First-principles data

Task: estimate the r2SCAN+rVV10 result for the etch step (*O)3Si(OH) + HF(g) + NH3(g) → (*O)3SiF + H2O(g) + NH3(g) (HF replacing OH, with NH3 as the proton's relay) on SiO₂ (amorphous, free surface OH: 1.4 nm⁻²) (four-coordinate Si site, Si-O = 1.62/1.64/1.64/1.66 Å in the initial state, 1.62 Å bond dissociates, 1.45 nm² periodic cell) (remark: one patch of a glass that a learned potential made; one site of one small amorphous model; the surface is metastable, as it has a lower form).
Answer: vacuum-aligned HOMO level of the starting slab -8.00 eV and pre-reaction lowest unoccupied energy level of the slab with respect to vacuum -2.22 eV

Q: What does r2SCAN+rVV10 give for an inhibitor layer of butylphosphonic acid (bound by BuPO3H2 + OH* → PC4H10O3* + H2O) on amorphous Al₂O₃ with 7.2 OH per 100 Å² of surface (1.11 nm² surface unit cell, packing density 0.9 molecules/nm²) (remark: one patch of a glass that a learned potential made; the slab has a lower form)?
A: The top of the occupied states of the slab on the absolute (vacuum) energy scale is -6.17 eV and the vacuum-referenced conduction band minimum (CBM) of the slab is -1.58 eV.

Q: What does r2SCAN+rVV10 give for the etch step (*Si)SnF3 + F2(g) → *SiF + SnF4(g) (F2 breaking the last Sn-Si back bond; once the site has reacted with 2 F2; Sn in place of the reacting Si atom) on F-terminated Si(100)-(2×1) (one F per dimer atom) (A_cell = 1.18 nm²) (remark: its k-points omit Γ, so the gap may be too wide; may include the relief of strain in an etched pit)?
A: The vacuum-aligned highest occupied level of the product slab, free of gaseous products is -6.84 eV and the E_LUMO − E_vac of the slab (after the step, any gaseous product desorbed) is -5.28 eV.

Q: What does HSE06//r2SCAN+rVV10 give for hydroxylated monoclinic HfO₂ (001) surface with 7.6 bridging OH/nm², after uptake of 1.9 HCl/nm² (1.05 nm² slab cell)?
A: The energy of the slab's highest occupied electronic state, with the vacuum level at zero is -7.92 eV and the lowest unoccupied state of the slab, referenced to the vacuum level is -2.37 eV.

Task: estimate the HSE06//r2SCAN+rVV10 result for HCl-dosed β-Si₃N₄(0001) with 6.0 nm⁻² NH₂ and 6.0 nm⁻² NH, at HCl coverage 1.3 nm⁻² (1.50 nm² slab cell).
Answer: energy of the slab's highest occupied electronic state, with the vacuum level at zero -6.57 eV and lowest unoccupied state of the slab, referenced to the vacuum level -1.51 eV

Q: What does HSE06//r2SCAN+rVV10 give for H-adsorbed Ge(100) (θ = 6.3 H/nm², clean starting surface: p(2×2), buckled dimers) (1.28 nm² slab cell) (remark: r2SCAN+rVV10 missed its lab check on level shifts)?
A: The energy of the slab's highest occupied electronic state, with the vacuum level at zero is -5.10 eV and the lowest unoccupied state of the slab, referenced to the vacuum level is -3.34 eV.